Within PBEsol, the (010) facet of orthorhombic Ta-Mo-Rh compound Ta3Mo2Rh (space group Cmmm, No. 65) (20.1 Å thick) is found to have an E_surf of 3.4 J m⁻².

Within TPSS, the (100) facet of orthorhombic AsAu2RbS4 (space group I222, No. 23) (9.3 Å thick) (remark: doubtful: it includes the strain energy of another functional's geometry) is found to have an E_surf of 0.2 J m⁻².